Calculated properties

formula & space group & case & functional & remark & migration barrier at +2% biaxial strain in the (001) plane in the most favourable orientation [eV] \\
\hline
cubic Sc2O3 & Ia-3 & La–vacancy pair moving on the Sc sublattice, path: the lowest for long-range travel, charge -3 & r2SCAN & a rival form or path lies close; it may have changed its form; not checked against measurements & 2.802 \\